First-principles data

According to r2SCAN+rVV10 with HSE06 band edges, a cubic ZnS(110)/antiperovskite Sr3BiN(110) heterostructure has a band offset VBM(ZnS) − VBM(Sr3BiN) of -2.55 eV and a band offset CBM(ZnS) − CBM(Sr3BiN) of 0.130 eV.
According to r2SCAN+rVV10 with HSE06 band edges, a tetragonal BaS3(100)/orthorhombic MoO3(100) heterostructure has a band offset VBM(BaS3) − VBM(MoO3) of 2.38 eV and a band offset CBM(BaS3) − CBM(MoO3) of 1.63 eV.
According to r2SCAN+rVV10 with HSE06 band edges, an orthorhombic CaTiO3(100)/cubic SrTiO3(110) heterostructure, fit 3 has a band offset VBM(CaTiO3) − VBM(SrTiO3) of -0.525 eV and a band offset CBM(CaTiO3) − CBM(SrTiO3) of 0.0661 eV.
At the r2SCAN+rVV10 with HSE06 band edges level, R-3m KYS2(10-14) on F-43m SiGe(110) shows a band offset VBM(KYS2) − VBM(SiGe) of -1.91 eV and a band offset CBM(KYS2) − CBM(SiGe) of 0.333 eV.
At the r2SCAN+rVV10 with HSE06 band edges level, a hexagonal WS2(0001)/orthorhombic BaTiO3(100) heterostructure shows a band offset VBM(WS2) − VBM(BaTiO3) of 1.67 eV and a band offset CBM(WS2) − CBM(BaTiO3) of -0.345 eV.
According to r2SCAN+rVV10 with HSE06 band edges, a cubic Ar(111)/hexagonal ZnS(10-10) [4H polytype] heterostructure has a band offset VBM(Ar) − VBM(ZnS) of -4.44 eV and a band offset CBM(Ar) − CBM(ZnS) of 2.53 eV.
At the r2SCAN+rVV10 with HSE06 band edges level, a scheelite-type CaZnF4(001)/tetragonal WO3(001) heterostructure shows a band offset VBM(CaZnF4) − VBM(WO3) of -1.10 eV and a band offset CBM(CaZnF4) − CBM(WO3) of 5.06 eV.
According to r2SCAN+rVV10 with HSE06 band edges, a monoclinic Ta2O5(111)/SiO2(110) [I-42d] heterostructure has a band offset VBM(Ta2O5) − VBM(SiO2) of 0.518 eV and a band offset CBM(Ta2O5) − CBM(SiO2) of -2.62 eV. In experiments on the interface of SiO2 with Ta2O5, the conduction band offset is 3.1 eV (in size, film).
According to r2SCAN+rVV10 with HSE06 band edges, Fm-3m MgO(100) on I-42m Cu2CdGeTe4(001) has a band offset VBM(MgO) − VBM(Cu2CdGeTe4) of -2.17 eV and a band offset CBM(MgO) − CBM(Cu2CdGeTe4) of 4.00 eV.
At the r2SCAN+rVV10 with HSE06 band edges level, a rhombohedral RbNdS2(10-14)/triclinic In4Sn3O12(001) heterostructure (remark: 4f levels left out) shows a band offset VBM(RbNdS2) − VBM(In4Sn3O12) of 1.42 eV and a band offset CBM(RbNdS2) − CBM(In4Sn3O12) of 1.72 eV.
At the r2SCAN+rVV10 with HSE06 band edges level, a zinc-blende ZnTe(100)/orthorhombic BaTiO3(100) heterostructure shows a band offset VBM(ZnTe) − VBM(BaTiO3) of 3.19 eV and a band offset CBM(ZnTe) − CBM(BaTiO3) of 1.71 eV.
According to r2SCAN+rVV10 with HSE06 band edges, a tetragonal Na2HgO2(110)/tetragonal SnO2(100) heterostructure, fit 3 has a band offset VBM(Na2HgO2) − VBM(SnO2) of 1.93 eV and a band offset CBM(Na2HgO2) − CBM(SnO2) of 1.87 eV.